* pristine MgO(100) surface, reaction MgCl2(THF)* + 2 H* (on O) → Mg vacancy holding 2 H + MgCl2(THF)(g) at a top Mg atom (originally bonded to 5 O), simulation cell with a 1.41 nm² cross-section parallel to the surface: HSE06-D3(BJ)//r2SCAN+rVV10 (remark: not checked against measurements; a state may be metastable) E_des of the etch product 3.72 eV